Calculated properties

Calculations on the reaction Ir(EtCp)(cod)* → Ir(cyclo[CCH2CH2CHCHCH2CH2CH])(EtCp)* + H* on Ir(111) precovered with 5.6 CO per nm² (1.61 nm² cell, cod: 1,5-cyclooctadiene) with harmonic transition-state theory on optB88-vdW//rev-vdW-DF2 (remark: the same calculation in rev-vdW-DF2 missed its lab check on clean surfaces' barriers; the barrier may be too high, as the path starts above the reactants' lowest state; any barrier to entering the layer is left out; may be too fast, as any rise to the separated fragments isn't counted) yield a log10 of the reaction probability per collision from the gas (300 °C, if the layer doesn't block it) of -0.6.

With r²SCAN+rVV10, we obtain for a single Ta adatom on W(110) under 1.5% of biaxial compression a distance to the nearest W atom (at its lowest site) of 2.52 Å, a height above the clean surface's outermost atom (at its lowest site) of 1.94 Å, a Bader charge (at its lowest site) of 0.32 e and a magnitude of its Hirshfeld spin moment (at its lowest site) of 0.00 μB.

Calculations on an ordered monolayer of the thiol C11H22S (R-SH → RS* + H*, R = undec-10-enyl, H* on a surface anion) on bare GaN(10-10) (4.06 molecules per nm², 2 per cell) with r²SCAN+rVV10 on rev-vdW-DF2 geometries (remark: not checked against measurements) yield a reaction energy per molecule (from the uncoated surface and the gas, negative if favourable) of -3.73 eV.

Calculations on the reaction O-H* + Ti(OMe)4 → O-Ti(OMe)3* + MeOH (first ligand exchange) on α-cristobalite SiO2(101) with 4.9 single silanols per nm² (1.63 nm² cell) with HSE06-D3(BJ)//r²SCAN+rVV10 (remark: r2SCAN+rVV10 missed its lab check on barriers) yield an activation barrier (from the adsorbed state) of 0.03 eV, a transition-state energy (relative to the separated reactants) of -0.96 eV, a reverse barrier (from the adsorbed products) of 0.55 eV and an overall barrier (largest rise from any state to a later one, desorption included) of 0.70 eV.

Calculations on a P_{Si} center in beta-trisilicon tetranitride (charge -3, P relaxed off the site, like an interstitial beside a vacancy, no free-carrier scattering, 1e20 defects/cm³) with r²SCAN + T-matrix and Boltzmann transport (remark: this method missed its lab check on dopants that give free carriers; this method makes the pure crystal's conductivity far too high) yield a mean phonon-defect scattering rate from the mass change alone (2 THz) of 0.0014 ns⁻¹, a mean phonon-defect scattering rate from the mass change alone (3 THz) of 0.0095 ns⁻¹, a mean phonon-defect scattering rate from the mass change alone (4 THz) of 0.024 ns⁻¹, a mean phonon-defect scattering rate from the mass change alone (6 THz) of 0.18 ns⁻¹, a mean phonon-defect scattering rate from the mass change alone (8 THz) of 0.63 ns⁻¹ and a mean phonon-defect scattering rate from the mass change alone (12 THz) of 0.78 ns⁻¹.

Calculations on the etch step Cl2(g) → Cl (on a further Ge) + Cl (on a further Ge), with the surface's Ge-Ge and Ge-Ge parted, and Ge-H formed (the first reaction of Cl2 near the Ge-Ge back bond of (*Ge)2GeCl2; once the site has reacted with 1 HCl) on Ge(111), with one H on each top Ge atom (1.25 nm² cell) with RPBE//r²SCAN+rVV10 (remark: not checked against measurements) yield an adsorption energy before reaction (negative if bound) of 0.20 eV and a reaction energy (from the separated reactants to the product) of -0.41 eV.

Calculations on a Va_{Zn} center in zinc-blende ZnS [F-43m, No. 216] (charge -2) with DFT-r2SCAN yield a Bader charge of S (mean over 4 atoms 2.2 Å from the defect's centre) of -0.89 e and a Bader charge of Zn (mean over 12 atoms 3.7 Å from the defect's centre) of 0.93 e.

Calculations on an additional F atom in a-Ta50Si20N30 (in one cell, at the highest saddle of the easiest endless path, with nearby atoms Ta 2.02, Ta 2.27, N 2.36 Å away, without zero-point energy) with PBEsol on rescaled r²SCAN geometries (remark: not checked against measurements; for H in metallic glasses such barriers are mostly above the measured ones; a learned potential made the glass) yield an activation energy of permeation (per atom, from F2 gas) of -0.37 eV.

Calculations on the Zn_{In}–Mo_{In} center in cubic indium sesquioxide (charge +2, on the In site with 6 O at 2.13 to 2.23 Å, atom: Mo with 6 O at 1.81 to 2.18 Å, part of the defect) with HSE06 ΔSCF on r²SCAN geometries (remark: such values missed their lab check, which had only other elements) yield a core-level Mo 3d binding-energy shift (relative to Mo on In's site at charge +3) of -0.51 eV.

Calculations on an O atom (bonded to 1 Ga and 2 Zn; 3.27 Å from the defect) at an O vacancy holding one H (charge -1; as H on metal; the missing O was bonded to 3 Ga; nearest metals Ga at 1.5 Å, Ga at 1.9 Å, Ga at 2.0 Å, Zn at 2.5 Å and Zn at 3.4 Å) in non-crystalline Ga-Zn oxide of metal composition Ga:Zn = 1:2 with DFT-r2SCAN (remark: such values missed their lab check; a learned potential made the glass; it may ionize in a larger cell; metals trap two of the electrons, and in HSE06 such forms are almost never as stable as charge +1) yield a quadrupole coupling C_Q of ¹⁷O of 4.61 MHz and a field-gradient asymmetry η of 0.23.

With DD-r²SCAN, we obtain for the Y_{Hf}–Sn_{Hf} center in m-hafnium dioxide (in its lowest form at each charge) (remark: not checked against measurements) a transition level above valence band (+1/0) of 0.76 eV, a pressure coefficient of the transition level's height above the valence band (+1/0) of -4 meV/GPa and a pressure coefficient of the transition level's depth below the conduction band (+1/0) of 12 meV/GPa.

With HISS, we obtain for near-interface O_C in SiO2/4H-SiC (polar faces) (0.1 Å into the amorphous SiO2 from interface 2, the C face, (000-1), of 4H-SiC against SiO2, at a site bonded to 4 Si) (remark: one site in one model; shallow levels aren't counted) a stable charge with the Fermi level at the VBM of 4H-SiC of 2 e and a stable charge with the Fermi level at the CBM of 4H-SiC of 0.00 e.

Calculations on the reaction CH3CNCH3* → CH3CNCH2* + H* on Ni/Si-terminated NiSi(010) (axes b < a < c) with RPBE//rev-vdW-DF2 yield an activation barrier from the adsorbed reactant of 1.08 eV.

With r²SCAN+rVV10 on rescaled rev-vdW-DF2 geometries, we obtain for Zr-substituted TaSi2(10-12) (Si-terminated, one Si → Zr, site depth 4.2 Å) (remark: the same calculation in rev-vdW-DF2 missed its lab check on pure metals) a substitution energy (Zr taken from solid Zr, Si returned to solid Si) of 1.86 eV.

Calculations on outward migration of hydrogen at Pd(111) (the most weakly bound atom of an adsorbed layer of 10.1 H atoms/nm² (6 per cell), with the others left on the surface, from its most stable site 2.15 to 4.3 Å deep to that up to 2.15 Å deep, no tunneling) with RPBE + harmonic transition-state theory on rescaled rev-vdW-DF2 geometries and vibrations (remark: not checked against measurements) yield a log10 of the rate constant in s⁻¹ (200 °C) of 10.0, a log10 of the rate constant in s⁻¹ (300 °C) of 10.3 and a log10 of the rate constant in s⁻¹ (400 °C) of 10.6.

Calculations on vanadium replacing Si in sinoite (disilicon dinitride oxide) (charge -1, spin 1, about C1 symmetry, nucleus: N with 2 Si at 1.67 Å and 1 V at 1.95 Å, 1.95 Å from the atom with the most spin) with DFT-HSE06 (remark: the sign means little, as η is near 1) yield a quadrupole coupling eQVzz/h of ¹⁴N of -1.28 MHz and a field-gradient asymmetry η of 0.90.

Calculations on an O atom (bonded to 3 Ga at 1.86 to 2.21 Å) in non-crystalline Ga-Zn oxide of metal composition Ga:Zn = 2:1 (defect-free, quenched sample 4) with DFT-r2SCAN (remark: such values missed their lab check; a learned potential made the glass) yield a quadrupole coupling C_Q of ¹⁷O of 6.56 MHz and a field-gradient asymmetry η of 0.26.

Calculations on holmium-doped Hf0.5Zr0.5O2 in the polar Pca2_1 phase, Ho on 18.8% of cation sites with compensating V_O on 4.69% of O sites (stress-free, one quasi-random Hf13Zr13Ho6O61 cell) with DFT (LDA) (remark: not checked against measurements; the polar phase is strongly distorted; a more distorted form of the stress-free polar phase is lower) yield a mean optical permittivity of 5.10.

With r²SCAN+rVV10, we obtain for the etch step *Ta + *Br → TaBr(g) (the Ta is an adatom, and takes Br from the terrace) on Ta(110) whose terrace holds 0.8 Br atoms per nm² (1.23 nm² cell) (remark: not checked against measurements; a higher saddle may lie on the way; the open-shell product is less sure) an overall barrier (largest rise from any state to a later one, desorption included) of 7.32 eV.

With DFT-r2SCAN, we obtain for a Ga atom (bonded to 5 O at 1.85 to 1.99 Å) in amorphous In-Ga oxide (In:Ga = 1:5) (defect-free, quenched sample 6) (remark: such values missed their lab check; a learned potential made the glass) a quadrupole coupling C_Q of ⁷¹Ga of 9.3 MHz and a field-gradient asymmetry η of 0.75.

Calculations on a Co_{Al} center in wurtzite aluminium nitride [P6_3mc, No. 186] (charge +1, spin 5/2, about C3v symmetry, nucleus: Al with 4 N at 1.88 to 1.92 Å, 3.13 Å from the atom with the most spin, mean of 6 alike) with DFT-HSE06 (remark: the isotropic part lacks core polarization) yield an isotropic ²⁷Al hyperfine coupling a of 1.06 MHz and an axial ²⁷Al hyperfine coupling b (A∥ = a + 2b) of 0.81 MHz.

With RPBE//r²SCAN+rVV10, we obtain for the etch step *RuO2 + *F → RuO2F(g) (the Ru is an adatom, and takes F from the terrace) on Ru(10-10) with 9.8 F per nm² on its terrace (0.92 nm² cell) (remark: not checked against measurements; its electronic state is in doubt; r2SCAN+rVV10's magnetism here may be an artefact; the open-shell product is less sure) an overall barrier (largest rise from any state to a later one, desorption included) of 1.98 eV.

Calculations on the removal of one surface atom as SiF4(g) on 4H-SiC(000-1), with one H on each top C atom, after replacing 9.2 H per nm² by F (0.98 nm² cell) with HSE06//r²SCAN+rVV10 (remark: not checked against measurements; a rebuilt layer, which a real surface needn't reach; an upper bound; on the hexagonally stacked one of this polytype's two terraces; this coverage is unstable against its neighbours, or a lower structure was missed) yield a removal energy (at the easiest site found, with any ligands taken from the surface) of 8.63 eV.

With r²SCAN+rVV10 on rev-vdW-DF2 geometries, we obtain for an ordered monolayer of C6H6O (R-OH → RO* + H*, R = phenyl, H* on a surface anion) on clean anatase TiO2(101) surface (remark: not checked against measurements; a small difference, which magnifies errors) a reaction energy per added molecule (on going from 2.58 to 3.45 per nm², negative if favourable) of -1.5 eV and a reaction energy per added molecule (on going from 3.45 to 5.17 per nm², negative if favourable) of -0.8 eV.